{"compound": "CsRb3Br4", "space_group": "Pm-3m", "method": "HSE", "calculated smallest direct gap [eV]": 5.39, "calculated band gap including spin-orbit coupling [eV]": 5.23, "calculated minimum vertical band gap in the presence of SOC [eV]": 5.23}